{"compound": "Pt3As2", "space_group": "Ibam", "method": "DFT-r2SCAN", "absorption of a small sphere in water (400 to 700 nm) [μm²/μm³]": 14, "absorption of a small sphere in water (700 to 1350 nm) [μm²/μm³]": 4.1}